Calculated properties

The point defect Cl<sub>i</sub> in hexagonal vanadium nitride (VN) (space group P-6m2, #187) (energetically most favorable site, Cl from gaseous Cl<sub>2</sub> dislodges N and takes its place, 6 V and 9 N around Cl, host N moved off regular sites) was studied in r2SCAN+rVV10 on rescaled r2SCAN geometries (remark: not checked against measurements; the lowest interstitial has a host atom off its site, which may take a high barrier to reach; in the undisturbed crystal it would dissolve less, bind to vacancies much more strongly and perhaps move faster; the small cell strains the interstitial, raising its energy), where its energy of solution ΔE<sub>sol</sub> (ZPE not included) equals 8.56 eV and its solution energy E<sub>sol</sub> with r²SCAN ZPE equals 8.63 eV. The Cl<sub>O</sub>–Nb<sub>Zr</sub> complex in monoclinic ZrO<sub>2</sub> (charge +1, spin 1/2, on the O site with 3 Zr at a mean 2.09 Å, about C1 symmetry, nucleus: O with 1 Nb at 2.10 Å and 3 Zr at 2.17 to 2.27 Å, 2.1 Å from the atom with the most spin) was studied in DD-PBE0 on HSE06 geometries, where its ¹⁷O Fermi contact term equals -2.19 MHz, its electron–nuclear dipolar coupling constant T for ¹⁷O (A∥ = A<sub>iso</sub> + 2T) equals -3.70 MHz, its ¹⁷O quadrupole coupling constant equals 1.05 MHz and its site spin magnetisation (Voronoi-cell integration) equals 0.025 electrons.